Simulation summary

* tetragonal Tl₂SBr₂Cl₄ (I4/mmm, #139): HSE06 (remark: doubtful: the cell and its end members may not have kept one structure) energy of mixing from Tl2SCl6 and Tl2SBr6 in the Fm-3m structure 1.116 meV/atom